Simulation summary

With LAK on r2SCAN geometries, we obtain for 2H-CdSe (P6₃mc) with Cl substituting for 1.39% of the Se, 2.4×10²⁰ cm⁻³ (non-SOC calculation, ordered array of charge-neutral dopants, undoped r2SCAN+rVV10 cell parameters) (remark: the same calculation in HSE06 missed its lab check) a calculated doping-induced band gap change between the host-like band edges of -0.018 eV.
With LAK on r2SCAN geometries, we obtain for SnO2:Se (P42/mnm, 1.04% of O sites, [Se] = 5.7×10²⁰ cm⁻³) (periodic neutral doping, host r2SCAN lattice, single mirror plane at the site, without spin-orbit coupling) (remark: the same calculation in HSE06 missed its lab check; another form is close in energy, and other methods may prefer it; other states lie between the host-like edges) a calculated doping-induced band gap change between the host-like band edges of 0.099 eV.
With DFT-r2SCAN, we obtain for O-doped SiGe (F-43m, 7.3×10²⁰ cm⁻³, 3.12% of Ge sites substituted) (ordered alloy, periodic array of neutral dopants, at the undoped r2SCAN lattice, site symmetry mm2, no spin-orbit coupling) (remark: not checked against measurements; other states lie between the host-like edges) a calculated doping-induced band gap change between the host-like band edges of 0.097 eV.
With TASK on r2SCAN geometries, we obtain for Zn2SnO4 (P4122) with Zr on 6.25% of the Sn sites (7.7×10²⁰ cm⁻³) (periodic array of neutral dopants, at the undoped r2SCAN lattice, no spin-orbit coupling) (remark: the same calculation in HSE06 missed its lab check) a calculated doping-induced band gap change between the host-like band edges of 0.092 eV.
With LAK on r2SCAN geometries, we obtain for Si3Ge (P-4m2) with Al on 0.521% of the Si sites (1.9×10²⁰ cm⁻³) (ordered alloy, periodic array of neutral dopants, site beside 2 Si and 2 Ge, at the undoped r2SCAN lattice, site symmetry mm2, no spin-orbit coupling) (remark: the same calculation in HSE06 missed its lab check; another form is close in energy, and other methods may prefer it) a calculated doping-induced band gap change between the host-like band edges of -0.035 eV.
Calculations on rutile GeO2 (P42/mnm) doped with Nb on 2.08% of the Ge sites (7.5×10²⁰ cm⁻³) (neutral dopants in a periodic supercell, undoped r2SCAN lattice parameters, without SOC) with TASK on r2SCAN geometries (remark: not checked against measurements; other states lie between the host-like edges) yield a calculated doping-induced band gap change between the host-like band edges of 0.114 eV.
With r2SCAN on r2SCAN+rVV10 geometries, we obtain for 2H-phase MoS2 (P63/mmc) with 2% Zr-for-Mo substitution (dopant concentration 3.7×10²⁰ cm⁻³) (layered crystal in bulk form, neutral dopant superlattice, r2SCAN+rVV10 cell parameters of the undoped host, SOC excluded) (remark: not checked against measurements; its carriers just fill a band of the ordered array, and might be free in a random alloy) a calculated doping-induced band gap change between the host-like band edges of -0.061 eV.
Calculations on Zn2SnO4 (P4122) doped to 1.5×10²¹ cm⁻³ with Si on the Sn sublattice (12.5% of sites) (neutral dopants in a periodic supercell, undoped r2SCAN lattice parameters, without SOC) with HSE06 on r2SCAN geometries (remark: this method missed its lab check; other states lie between the host-like edges) yield a calculated doping-induced band gap change between the host-like band edges of -0.012 eV.